Computed values

## LaAlGa2S6 [#123]
DFT (PBEsol) results
ΔE_f: -0.56 eV atom⁻¹

## gamma-MgH2 [#60], Pca2_1 starting structure
DFT (PBEsol) results
ΔE_f: -0.21 eV atom⁻¹
observed: MgH2 (rutile, P42/mnm): formation enthalpy = -75.3 kJ/mol

## Li2SrTaNbSe7 [#65]
SCAN results
remark: doubtful: it includes the strain energy of another functional's geometry
ΔE_f: -1.00 eV atom⁻¹

## ordered NbTe0.5Se0.5 [#156]
rVV10 results
ΔE_f: -0.13 eV atom⁻¹

## LiVBr4 [#109]
DFT (PBEsol) results
ΔE_f: -1.17 eV atom⁻¹

## CrFeZnGa [#99]
DFT (PBE) results
ΔE_f: 0.10 eV atom⁻¹

## NbMoCr2Al2C2 [P3m1]
DFT (PBE) results
remark: doubtful: it includes the strain energy of another functional's geometry
ΔE_f: -0.25 eV atom⁻¹

## WMoS3Se [#156]
PBE+D3(BJ) results
ΔE_f: -0.88 eV atom⁻¹

## Fe2Ni [#139]
DFT (LDA) results
remark: doubtful: it includes the strain energy of another functional's geometry
ΔE_f: 0.06 eV atom⁻¹

## TaTiSi2 [Pmmm]
PET-OMat-S (machine-learned potential) results
ΔE_f: -0.38 eV atom⁻¹

## C3Si5 [#160]
SevenNet-0 (machine-learned potential) results
ΔE_f: 0.22 eV atom⁻¹

## HfPb5C3Ge3 [#156]
DFT (PBE) results
remark: doubtful: it includes the strain energy of another functional's geometry
ΔE_f: 1.01 eV atom⁻¹

## BaBeS4 [#14]
DFT (PBE) results
ΔE_f: -0.73 eV atom⁻¹

## gamma-TiH [#131]
revTPSS results
remark: doubtful: it includes the strain energy of another functional's geometry
ΔE_f: -0.40 eV atom⁻¹

## Cs3CuF5 [#127]
DFT (r2SCAN) results
ΔE_f: -2.60 eV atom⁻¹

## ordered Cd0.25Hg0.75Te [#115]
r2SCAN+D3(BJ)-ATM results
ΔE_f: -0.26 eV atom⁻¹

## ordered Ge1.5Si1.5C [#160]
DFT (PBEsol) results
remark: doubtful: it includes the strain energy of another functional's geometry
ΔE_f: 0.45 eV atom⁻¹

## CuIr [#187]
DFT (PBEsol) results
ΔE_f: 0.14 eV atom⁻¹

## NaGaSe2 [#122]
DFT (PBE) results
ΔE_f: -0.86 eV atom⁻¹

## Ge9C [#44]
PBE+rVV10L results
remark: doubtful: it includes the strain energy of another functional's geometry
ΔE_f: 0.22 eV atom⁻¹

## Ga4P3F3 [#5]
PET-MAD-S 1.6 (machine-learned potential) results
ΔE_f: -1.17 eV atom⁻¹

## GeFeH2 [#65]
DFT (PBE) results
ΔE_f: 0.52 eV atom⁻¹

## Hf2Ti5N7 [C2/m], C2/m order with 48% unlike pairs
r2SCAN+rVV10 results
remark: doubtful: it includes the strain energy of another functional's geometry
ΔE_f: -2.03 eV atom⁻¹

## GaBi [#123]
DFT (PBE) results
ΔE_f: 0.08 eV atom⁻¹

## Fe2CoPt [#47]
DFT (PBEsol) results
ΔE_f: -0.06 eV atom⁻¹

## ordered Si0.5Ge0.5 [#187]
PET-OMAD-S (machine-learned potential) results
ΔE_f: 0.01 eV atom⁻¹

## MoReS3Se [P3m1]
PBE+D3(BJ) results
ΔE_f: -0.60 eV atom⁻¹

## GeSc2Se2Te2 [#119]
PET-OMAD-S (machine-learned potential) results
ΔE_f: -0.97 eV atom⁻¹

## CsLiCoF4 [#123]
DFT (r2SCAN) results
remark: not the ground state; doubtful: it includes the strain energy of another functional's geometry
ΔE_f: -2.52 eV atom⁻¹

## NbCrCN [#156]
DFT (PBE) results
ΔE_f: -0.45 eV atom⁻¹

## CoNi3Ge2Si2 [#6]
DFT (PBEsol) results
ΔE_f: -0.49 eV atom⁻¹

## LiInB2C2 [#164]
DFT (PBEsol) results
ΔE_f: 0.05 eV atom⁻¹